Calculated properties

Q: What does harmonic transition-state theory on r2SCAN+rVV10//rev-vdW-DF2 give for the reaction MoH2Cp2* → MoH2(cyclo[CCHCHCHCH])(Cp)* + H* on Mo(321) precovered with 6.6 CO per nm² (surface cell area 1.67 nm²) (remark: the same calculation in rev-vdW-DF2 missed its lab check on clean surfaces' barriers; an adsorbate's ring lies on the surface, and has nearly left its metal; the barrier may be too low, as DFT didn't follow the whole path; DFT didn't follow the whole path; may be too fast, as any rise to the separated fragments isn't counted)?
A: The lg(k<sub>fwd</sub>/s⁻¹) at 200 °C is 8.8, the lg(k<sub>fwd</sub>/s⁻¹) at 300 °C is 9.6 and the lg(k<sub>fwd</sub>/s⁻¹) at 400 °C is 10.1.

Task: estimate the r2SCAN+rVV10//rev-vdW-DF2 result for SiH<sub>3</sub>CH<sub>3</sub>* on Ni/Si-terminated NiSi(111) with Si* preadsorbed at 2.6 nm⁻² (surface cell area 1.16 nm²) (remark: the same calculation in rev-vdW-DF2 missed its lab check on clean surfaces).
Answer: E<sub>ad</sub> (negative = bound) -0.31 eV and weakening of adsorption relative to the clean surface (positive if weaker) 0.11 eV

Task: estimate the HSE06 on r2SCAN geometries result for an O atom (bonded to 2 Ga and 1 Zn; 2.78 Å from the defect) at an O vacancy holding one H (charge +1; as H on metal; the missing O was bonded to 2 Ga and 1 Zn; nearest metals Zn at 1.9 Å, Ga at 2.0 Å, Ga at 3.1 Å, Zn at 3.3 Å and Zn at 3.5 Å) in amorphous gallium-zinc oxide (1:1 Ga:Zn) (remark: such values missed their lab check; a learned potential made the glass).
Answer: oxygen-17 quadrupolar coupling C_Q 5.94 MHz

Task: estimate the r2SCAN+rVV10 result for the band of the antisymmetric deformation of CH3 bonded to C (4 modes per cell) at the reacting site after the step ZnEt2 → ZnEt* + Et* on clean Ir(111) surface (cell area 1.0 nm²) (remark: such values missed their lab check in r2SCAN+rVV10; noisy force constants; the product may have lower forms).
Answer: intensity-weighted average harmonic wavenumber 1456 1/cm and harmonic wavenumber with deuterium substituted for hydrogen 1057 1/cm

Task: estimate the harmonic transition-state theory on RPBE//rev-vdW-DF2 result for the elementary step SiCl<sub>2</sub>CH<sub>3</sub>(ad) → CH<sub>3</sub>(ad) + SiCl<sub>2</sub>(ad) on HfSi(210) terminated by Si atoms (axis order b < c < a).
Answer: lg(k<sub>fwd</sub>/s⁻¹) at 200 °C -0.6, lg(k<sub>fwd</sub>/s⁻¹) at 300 °C 1.8, lg(k<sub>fwd</sub>/s⁻¹) at 400 °C 3.5 and log10 of the reverse rate coefficient in s⁻¹ per surface site at 300 °C, for unit coverages of the reacting species 11.6

Task: estimate the DFT (r2SCAN) result for the 12 Zn atoms in amorphous gallium-zinc oxide (5:1 Ga:Zn) (defect-free, melt-quenched sample 3) (remark: not checked against measurements; a learned potential made the glass).
Answer: average initial-state Zn 1s binding energy shift of the 7 atoms coordinated by 4 O, relative to the average over all Zn atoms -0.02 eV and average initial-state Zn 1s binding energy shift of the 4 atoms coordinated by 5 O, relative to the average over all Zn atoms 0.01 eV

Task: estimate the PBE0-D4//rev-vdW-DF2 result for solid Cr(C8H10O2)(CO)3 (C8H10O2 has SMILES COc1cccc(OC)c1) (molecular crystal, space group Pnma, Z = 8) (remark: the same calculation in rev-vdW-DF2 missed its lab check on differences between like compounds; the volume may be wrong, to judge by measurements).
Answer: static sublimation energy without vibrational contributions 113.4 kJ mol⁻¹, enthalpy of sublimation at 298 K 107.6 kJ mol⁻¹ and D4 dispersion contribution to the static sublimation energy 101.0 kJ mol⁻¹

Q: What does r2SCAN+rVV10 give for WCl<sub>5</sub> on the chlorinated monoclinic HfO<sub>2</sub>(-111) slab, terminal Cl at 2.3 nm⁻² and bridging Cl at 6.9 nm⁻² (intact molecule, surface coverage 0.76 nm^-2) (remark: not checked against measurements)?
A: The energy of adsorption, negative when adsorption is favorable is -0.65 eV.

Task: estimate the DFT (r2SCAN) result for an O atom (bonded to 2 Ga and 1 Zn at 1.82 to 2.00 Å) in amorphous gallium-zinc oxide (1:2 Ga:Zn) (defect-free, melt-quenched sample 3) (remark: such values missed their lab check; a learned potential made the glass).
Answer: oxygen-17 quadrupolar coupling C_Q 5.77 MHz and EFG asymmetry parameter η 0.44

Q: What does PBEsol in Quantum ESPRESSO on r2SCAN+rVV10 geometries give for FE BaTiO<sub>3</sub> (tetragonal, P4mm, (001) orientation) contacted on both sides by TiC(001) electrodes shorted together (17 cation planes, BaO terminating layer, rock-salt TiC clamped to the film's in-plane lattice parameter, abrupt single-domain supercell) (remark: the same calculation in HSE06 missed its lab check; the electrode is strained by up to 8.2%; carriers spilled into the film in r2SCAN+rVV10, so barriers and fields reflect a pinned band edge, not the interface)?
A: The n-type Schottky barrier with polarisation pointing away from the interface is -0.21 eV, the electron barrier Φ<sub>e</sub> at the interface with positive bound polarization charge is 0.01 eV, the hole barrier height for polarization directed away from the interface is 2.04 eV and the p-type SBH (polarization into the interface) is 1.82 eV.

Q: What does HSE06 + one-dimensional multiphonon theory give for N on O's site next to a vacancy of Ga in β-Ga2O3 (C2/m) (on the Ga site with 4 O neighbours at a mean 1.84 Å and the O site with 3 Ga neighbours at a mean 1.87 Å, net spin 1 μB at charge -1 and 0 μB at charge -2, in a metastable form at charge -2) (remark: one charge is never the lowest (negative U); the host also self-traps holes; other routes probably dominate; such values missed their lab check badly, and real capture can be far faster)?
A: The direct nonradiative multiphonon hole capture cross section at room temperature, initial charge state -2 is 7.4e-24 cm², the direct nonradiative multiphonon hole capture cross section at T = 150 K, initial charge state -2 is 1e-24 cm², the direct nonradiative multiphonon hole capture cross section at T = 450 K, initial charge state -2 is 8.6e-23 cm², the direct multiphonon hole capture coefficient at room temperature for the defect in charge state -2 is 4.5e-17 cm³/s and the thermal activation energy of σ<sub>p</sub> near 300 K, hole capture by the defect in charge state -2 is 0.13 eV.

Task: estimate the r2SCAN ΔSCF on r2SCAN+rVV10 geometries result for a surface Si atom (bonded to 2 Si and 4 Ti, and to C of the adsorbate; 0.1 Å above the adsorbate-free surface's top heavy atom) beside intact adsorbed CF3 on bare TiSi<sub>2</sub> (001) substrate (C54 phase) (adsorbed at a surface density of 0.64 × 10¹⁴ per cm²) (remark: its lab check passed, but had no case like this; the thin slab distorts; the surface is metastable, as it has a lower form).
Answer: Si 2p3/2 core-level binding energy relative to E<sub>F</sub> (calibrated against one experimental peak) 99.47 eV, Si 2p3/2 BE shift from the substrate signal 0.50 eV, Si 2p3/2 CLS in the initial-state approximation, relative to the substrate peak 0.44 eV and screening component of the substrate-referenced silicon 2p3/2 binding-energy shift 0.06 eV

Task: estimate the DFT (r2SCAN) result for cleavage on the (10-11) plane of TiB2 (P6/mmm) (AlB2-type structure) (remark: this method missed its lab check; leaves out plastic flow and lattice trapping).
Answer: minimum Griffith mode-I fracture toughness over crack-front directions 1.93 MPa m^0.5 and ideally brittle (Griffith) mode I toughness, maximised over crack front orientation 2.02 MPa m^0.5

Task: estimate the r2SCAN on HSE06 geometries result for the Ga–C complex (Ga<sub>Al</sub>–C<sub>N</sub>) in wurtzite AlN (P6<sub>3</sub>mc, hexagonal) (charge +1, spin 1, about C1 symmetry, nucleus: N with 4 Al at 1.86 to 1.91 Å, 3.07 Å from the atom with the most spin) (remark: in a test radical the isotropic part was over 25% off the all-electron value).
Answer: ¹⁴N Fermi contact hyperfine constant 3.16 MHz and ¹⁴N anisotropic hyperfine constant b (A∥ = a + 2b) 1.96 MHz

Task: estimate the HSE06 on r2SCAN geometries result for an O atom (bonded to 1 In and 3 Zn; 3.36 Å from the defect) at interstitial H (charge +1; as a hydroxyl; nearest metals Zn at 2.4 Å, Zn at 2.4 Å, Zn at 2.6 Å, In at 2.6 Å and In at 2.9 Å) in amorphous indium-zinc oxide (1:3 In:Zn) (remark: such values missed their lab check; a learned potential made the glass).
Answer: oxygen-17 quadrupolar coupling C_Q -1.59 MHz

Task: estimate the r2SCAN+rVV10 result for the ligand transfer F* + AlCl(CH3)2 → Cl* + AlF(CH3)2, which hands Cl to a top La atom (originally bonded to 9 F; already with 1 Cl in place of as many F) on LaF<sub>3</sub> surface with (0001) orientation (1.33 nm² surface cell) (remark: not checked against measurements; other bonds change too; the ligand ends on another atom).
Answer: E(separated products) − E(most strongly bound state found) 1.96 eV

Q: What does hybrid DFT (HSE06) give for the Fe–B complex (Fe<sub>Ga</sub>–B<sub>Ga</sub>) in hexagonal GaN (charge 0, spin 5/2, about C1 symmetry, nucleus: Fe with 4 N at 1.95 to 2.02 Å, part of the defect and with the most spin) (remark: transition-metal guests' couplings missed their lab check; the orbital term is left out, and may be large)?
A: The ⁵⁷Fe hyperfine coupling constant A<sub>1</sub> (principal values A<sub>1</sub>, A<sub>2</sub>, A<sub>3</sub> in order of increasing magnitude) is -15.1 MHz, the ⁵⁷Fe hyperfine coupling constant A<sub>2</sub> (principal values A<sub>1</sub>, A<sub>2</sub>, A<sub>3</sub> in order of magnitude) is -15.2 MHz, the principal ⁵⁷Fe hyperfine coupling constant of largest magnitude is -15.7 MHz and the core-polarization contribution to the ⁵⁷Fe isotropic hyperfine coupling constant is -27.4 MHz.

Q: What does transition-state theory on r2SCAN+rVV10 give for one H2O molecule in amorphous Nb2O5 (remark: not checked against measurements; a learned potential made the glass; may hold only below about 10^-8 Pa; for the intact gas, which may also react with the glass; uncertain by an order of magnitude or more; a real film may be far more permeable; in some cells one of the path's saddles is unconfirmed, so the barrier may be too low, or a lower path may be missing, or what the saddle joins is unconfirmed, or the barrier is only a lower bound for its path, or the energy may include a settling of the glass)?
A: The log10 of the permeability coefficient in mol/(m·s·Pa) at infinite dilution and 25 °C, median over 5 simulation cells is -18.5.

Q: What does HISS give for a vacancy on the Si site with added H near the Si<sub>4</sub>O<sub>5</sub>N<sub>2</sub>/Si(001) interface (1.0 angstroms inside the silicon from interface 1) (remark: one site in one model; one charge is only metastable; the passivant doesn't stay bonded at the defect; the defect moves or rebonds away from this site; the same calculation in HSE06 missed its lab check)?
A: The (+2/+1) charge transition level above the Si VBM is -1.51 eV.

Q: What does r2SCAN+rVV10 give for the etch step *RuI + *I → RuI2(g) (the Ru is an adatom, and takes I from the terrace) on I-covered Ru(0001) (4.0 I atoms per nm² on the terrace) (1.01 nm² surface cell) (remark: the open-shell product is less sure)?
A: The zero-point vibrational energy correction to the reaction energy, final state the separated products is -0.03 eV.

Task: estimate the G0W0@ωB97X-D3(BJ)//ωB97X-D3(BJ) result for gaseous RuOI (name: iodooxoruthenium) (remark: not checked against measurements; a ground state's spin is unsure).
Answer: binding energy of occupied level 7 counted down from the HOMO, degenerate levels counted once 10.7 eV, binding energy of occupied level 8 counted down from the HOMO, degenerate levels counted once 10.9 eV, binding energy of occupied level 9 counted down from the HOMO, degenerate levels counted once 10.9 eV, binding energy of occupied level 10 counted down from the HOMO, degenerate levels counted once 11.6 eV, binding energy of occupied level 11 counted down from the HOMO, degenerate levels counted once 12.3 eV and binding energy of occupied level 12 counted down from the HOMO, degenerate levels counted once 12.7 eV

Q: What does DFT (r2SCAN) give for a Ga atom (bonded to 4 O at 1.87 to 1.89 Å) in a-In–Ga–Zn–O with cation ratio In:Ga:Zn = 2:3:1 (defect-free, melt-quenched sample 3) (remark: such values missed their lab check; a learned potential made the glass)?
A: The ⁷¹Ga C_Q is 13.4 MHz and the EFG asymmetry parameter η is 0.55.

Q: What does DFT (r2SCAN) give for one impact of a neutral 15 eV Ar atom on bare amorphous Al2O3 (incident along the normal, aimed at a point 0.1 Å from the highest Al atom, on a line that passes 0.10 Å from Al 0.5 Å below the top and 1.69 Å from O at the top, slab at 0 K) (remark: not checked against measurements; one trajectory, not a mean; a learned potential made the glass)?
A: The net impact-induced energy change after slab relaxation, counting departed species at rest and taking the unimpacted slab plus free projectile as zero is 0.46 eV.

Task: estimate the ωB97M-V/C-PCM//B3LYP-D4 result for the aqueous oxidation of the Si-Si bond of Si(OH)3-Si(SiH3)3 (a cluster model of silicon) by peracetic acid (3 further explicit waters, etchant at 1 mol/L, multistep oxidation) (remark: this method missed its lab check; the change with temperature is unreliable).
Answer: log10 k (Eyring, per bond, k in s⁻¹, 80 °C, 1 M etchant) -0.7

Q: What does rev-vdW-DF2 give for an ordered monolayer of C6H6O (R-OH → RO* + H*, R = phenyl, H* on a surface anion) on adsorbate-free RuO<sub>2</sub>(110) (areal density 3.4 nm⁻², 2-molecule supercell) (remark: not checked against measurements; r2SCAN+rVV10's magnetism here may be an artefact; without spin, though the layer may be magnetic)?
A: The SAM formation energy per molecule vs the unfunctionalized surface and gas-phase precursor (negative if exothermic) is -2.07 eV and the monolayer formation energy per unit area from the uncoated surface and the gas (negative if favourable) is -7.1 eV/nm².

Task: estimate the r2SCAN+rVV10//rev-vdW-DF2 result for WCl<sub>5</sub>(g) + 5/2 CH<sub>3</sub>OH(g) → W(s) + 5/2 HCHO(g) + 5 HCl(g) (remark: this method missed its lab check, putting depositions too far uphill).
Answer: electronic energy of reaction 4.09 eV, free energy change of the reaction at 200 °C, 1 bar of each gas 0.94 eV, free energy change of the reaction at 300 °C, 1 bar of each gas 0.43 eV and free energy change of the reaction at 400 °C, 1 bar of each gas -0.09 eV

Task: estimate the ωB97X-D3(BJ) result for the post-reactive complex in the gas-phase reaction of ZrHF<sub>3</sub> with H<sub>2</sub> to give ZrH<sub>2</sub>F<sub>2</sub> and HF (S = 0).
Answer: scissile Zr–F bond distance 2.46 Å, Mayer bond order of the Zr–F bond broken in the reaction 0.19, length of the H-H bond cleaved in the reaction 3.32 Å, MBO(H–H), bond broken by the reaction 0.00, Zr–H distance (bond formed in the reaction) 1.85 Å and MBO of the Zr–H bond that forms in the reaction 0.97

Task: estimate the HSE06 ΔSCF on r2SCAN geometries result for a metal with a share of the trapped electrons at an O vacancy holding one H (charge -1; with two electrons trapped on metals) in amorphous In-Ga-Zn oxide (In:Ga:Zn = 1:1:4) (remark: not checked against measurements; a learned potential made the glass; most sites may ionize in a larger cell; some sites include a lasting rearrangement of the glass; most sites are probably less stable than at charge +1).
Answer: In 3d ΔBE spread (1σ over the 15 selected sites that are In) 0.31 eV and Zn 2p ΔBE spread (1σ over the 14 selected sites that are Zn) 0.21 eV

Q: What does DFT (r2SCAN) give for an O atom (bonded to 2 In and 1 Ga at 1.85 to 2.07 Å) in amorphous indium-gallium oxide (1:2 In:Ga) (defect-free, melt-quenched sample 3) (remark: such values missed their lab check; a learned potential made the glass)?
A: The oxygen-17 quadrupolar coupling C_Q is 4.50 MHz and the EFG asymmetry parameter η is 0.17.

Q: What does r2SCAN with HSE06 band edges give for Sb incorporated on the P sublattice (Sb<sub>P</sub>) in cubic ordered In<sub>0.25</sub>Al<sub>0.75</sub>P (P-43m, cubic) (ordered phase of the alloy) (remark: such peaks were too low in GaN)?
A: The free-to-bound emission peak (radiative electron capture, initial q = +1) is 2.03 eV.

Q: What does DFT (r2SCAN) give for an O atom (bonded to 2 In and 1 Ga; 3.64 Å from the defect) at an O vacancy (charge +2; the missing O was bonded to 3 In and 1 Zn; nearest metals In at 2.2 Å, In at 2.4 Å, In at 2.4 Å, Zn at 2.9 Å and Ga at 3.5 Å) in amorphous In-Ga-Zn oxide (In:Ga:Zn = 2:1:1) (remark: not checked against measurements; a learned potential made the glass; includes a lasting rearrangement of the glass; without the cell's charged background, about 0.2 eV higher per unit of positive charge; with the core hole its sign may differ)?
A: The initial-state O 1s binding energy relative to the average for oxygen in the defect-free film is 0.13 eV and the change in the atom's initial-state O 1s binding energy on introducing the defect is 0.05 eV.

Q: What does LAK on r2SCAN geometries give for a Ga atom (with a share of the trapped electrons; neighbours O at 1.87, 1.89 and 2.01 Å; nearest metal Zn at 2.66 Å; 1.46 Å from the defect) at an O vacancy with one H 2.3 Å away (charge -1; as H on metal; the missing O was bonded to 1 Ga and 3 Zn; the metals nearest to the vacant site are Ga at 1.5 Å, Zn at 1.7 Å, Zn at 1.7 Å, Zn at 2.6 Å and In at 3.4 Å) in a-In–Ga–Zn–O with cation ratio In:Ga:Zn = 1:3:6 (remark: such values missed their lab check; a learned potential made the glass; metals trap two of the electrons, and in HSE06 such forms are almost never as stable as charge +1)?
A: The ⁷¹Ga C_Q is -21.9 MHz and the EFG asymmetry parameter η is 0.67.